{"formula": "HfSn3O8", "sg": "P2, #3", "xc": "r2SCAN+rVV10", "enthalpy of formation [eV/atom]": -2.40}